Calculations on GaMoO$_{3}$ (P2$_{1}$/m) with rVV10 (remark: not the ground state) yield a largest spin moment on one atom of 2.527 μB.
Calculations on rhombohedral bismuth iron oxide (-2% equibiaxial strain in (10$\bar{1}$0)) with LDA yield a largest spin moment on one atom of 3.815 μB. Measurements on unstrained BiFeO3 (perovskite, R3c) find an ordered moment of 3.7 μB (for Fe, neutron diffraction).
Calculations on VNbF$_{6}$ (I4/mmm) (uniaxial strain ∥ [110]: +0.5%) with HSE06 yield a largest spin moment on one atom of 2.406 μB, an energy relative to the unstrained cell of 0.285 meV/atom and a uniaxial stress, positive in tension of 1.117 GPa.
Calculations on EuC2 (I4/mmm) with PBEsol yield a largest spin moment on one atom of 6.492 μB.
With HSE06, we obtain for MnZnF$_{6}$ (R$\bar{3}$) (in the unit cell of ZnIrF$_{6}$) a largest spin moment on one atom of 2.661 μB.
With PBEsol+SOC, we obtain for CaInVF6 (P312) a largest spin moment on one atom of 1.851 μB and a largest orbital moment on one atom, in size of 0.192 μB.
With HSE06, we obtain for Ba2LaFeO6 (Fm-3m) (on the lattice of Ba2ScFeO6) a largest spin moment on one atom of 2.624 μB.
With r²SCAN+SOC, we obtain for caesium hexafluoroosmate(V) (CsOsF$_{6}$) (R$\bar{3}$) a largest spin moment on one atom of 2.217 μB and a largest orbital moment on one atom, in size of 0.101 μB.
With r²SCAN0, we obtain for AlMnAgTe$_{3}$ (Cm) (remark: not the ground state) a largest spin moment on one atom of 4.553 μB.
With LC-ωPBE, we obtain for Cr2O3 (R-3c) (remark: not the ground state) a largest spin moment on one atom of 2.615 μB. In the lab, it shows an ordered moment of 2.76 μB (corundum, for Cr).
With PBEsol, we obtain for TiCrNaS$_{4}$ (Cm) (P = 5 GPa) a largest spin moment on one atom of 2.481 μB.
Calculations on orthorhombic copper metagermanate (uniaxial strain ∥ [010]: -0.5%) with PBEsol+SOC (remark: not the ground state) yield a largest spin moment on one atom of 0.613 μB and a largest orbital moment on one atom, in size of 0.057 μB.
Calculations on MnMgSe$_{2}$ (Cm) with PBEsol (remark: not the ground state) yield a largest spin moment on one atom of 4.320 μB and a hole mass (harmonic mean over directions) of 0.354 m_e.
Calculations on FeNbO4 (F222) with rev-vdW-DF2 yield a largest spin moment on one atom of 3.674 μB.
With PBEsol+SOC, we obtain for barium monoferrite (Fe$_{2}$BaS$_{4}$) a largest spin moment on one atom of 2.890 μB and a largest orbital moment on one atom, in size of 0.042 μB.
With LDA, we obtain for manganese monotelluride (MnTe) (Cmc2$_{1}$) (+2.4% equibiaxial strain in (100)) a largest spin moment on one atom of 4.503 μB. When unstrained MnTe (NiAs type, P63/mmc) is measured, the ordered moment is 5 μB (for Mn).